Crystal	Space group	Theory	Hole mass (harmonic mean over directions) [m_e]	Highest zone-centre vibration of the computed cell [cm⁻¹]
RbScC<sub>2</sub>S<sub>5</sub>O	#1	r²SCAN	1.420	1369